- NiCdBi (space group F-43m), (100) surface, no spin: RPBE surface energy σ 0.64 J/m2
- sinoite (Si₂ON₂), (100) slab: r²SCAN surface energy σ 2.72 J/m2
- (001) Zn₂PtMn surface (space group Pmmn, #59): r²SCAN surface energy σ 1.20 J/m2
- (100) Al₃Fe₄Si surface (space group P1̄, #2): r²SCAN surface energy σ 1.49 J/m2
- (103) Co₂Fe₃ surface (space group I4/mmm, #139): r²SCAN surface energy σ 2.84 J/m2
- (100) RhCr₃N surface (space group Pm3̄m, #221): r²SCAN surface energy σ 1.86 J/m2
- V5Si3 (space group I4/mcm), (102) surface: r²SCAN surface energy σ 2.61 J/m2
- Y16Rh15Cd (space group Fm-3m), (111) surface: r²SCAN surface energy σ 1.39 J/m2
- (112) CuNaTe surface (space group P4/nmm, #129): r²SCAN surface energy σ 0.27 J/m2
- (010) InHg₂AgS₄ surface (space group Cm, #8): r²SCAN (remark: perhaps lowered by a distortion) surface energy σ 0.26 J/m2
- (100) Hf₄MgSr₂₃O₃₂ surface (space group Amm2, #38): r²SCAN surface energy σ 0.64 J/m2
- Bi2O2(TeO3) (space group Aem2), (100) surface: r2SCAN+rVV10 surface energy σ 0.31 J/m2
- Na2Cu4In3 (space group C2/m), (20-3) surface: r²SCAN (remark: perhaps lowered by a distortion) surface energy σ 0.30 J/m2
- (111) Ni₃Hf₂Si₄ surface (space group Cmce, #64), NSP calculation: r²SCAN surface energy σ 1.98 J/m2
- (210) PdCoZr₄ surface (space group P4/mcc, #124), NSP calculation: r²SCAN surface energy σ 1.80 J/m2
- (101) OsNb₂B₂ surface (space group P4/mnc, #128): PBEsol surface energy σ 2.94 J/m2